{"formula": "BaTiO3", "sg": "P63/mmc, hexagonal", "xc": "HSE03", "calculated band gap [eV]": 2.85, "experimental value": "BaTiO3 (tetragonal, P4mm): band gap = 3.2 eV (approximate)"}
{"formula": "ScGe2SbSe5", "sg": "P3m1, trigonal", "xc": "DFT-HSE06", "calculated smallest direct gap [eV]": 0.987}
{"formula": "SnZnSSe", "sg": "P4/mmm, tetragonal", "case": "constrained to the PbZnSSe lattice", "xc": "DFT-PBE", "calculated band gap [eV]": 0.00}
{"formula": "Pb5C3Ge2", "sg": "R3m, rhombohedral", "xc": "PET-OMat-S (machine-learned potential)", "formation energy [eV per atom]": 1.05}
{"formula": "zinc blende SiGe", "case": "+2.4% biaxial strain in (110), no Poisson relaxation", "xc": "DFT-HSE06", "calculated smallest direct gap [eV]": 1.494}
{"formula": "Ti2S2SeTe", "case": "sheet", "xc": "DFT-PBEsol", "remark": "doubtful", "density of states within about 0.2 eV of the Fermi level [states/eV per atom]": 0.353}
{"formula": "CLYC (Cs2LiYCl6)", "case": "uniaxial strain ∥ [110]: +2%, transverse dimensions constant", "xc": "PET-MAD-S 1.6 (machine-learned potential)", "energy relative to the unstrained cell [meV/atom]": 1.330, "uniaxial stress, positive in tension [GPa]": 0.720}
{"formula": "CrFe3", "sg": "C2/m", "xc": "MACE-MPA-0 (machine-learned potential)", "highest zone-centre vibration of the computed cell [cm⁻¹]": 172.7}
{"formula": "AlB5N4P2", "sg": "Cm, monoclinic", "xc": "rev-vdW-DF2", "lattice constant a [Å]": 14.43, "lattice constant b [Å]": 2.806, "lattice constant c [Å]": 9.279, "density [g/cm³]": 2.180, "mean distance to the nearest neighbour [Å]": 1.574, "β of the conventional cell [°]": 126.2}
{"formula": "1T-SnSe2", "case": "at 4 GPa", "xc": "DFT (LDA)", "lowest optical phonon at the zone centre (negative if imaginary) [cm⁻¹]": 149.3}
{"formula": "full-Heusler LiPd2Ge", "xc": "PW91+SOC", "density of states within about 0.2 eV of the Fermi level [states/eV per atom]": 0.458, "mean Fermi velocity [10⁵ m/s]": 7.004}
{"formula": "ScSnInC2", "sg": "P-4m2, tetragonal", "xc": "DFT-PBE", "density [g/cm³]": 4.806, "mean distance to the nearest neighbour [Å]": 2.426, "lattice constant a [Å]": 4.126, "mean distance from the Sn site to its 4 nearest neighbours [Å]": 2.309}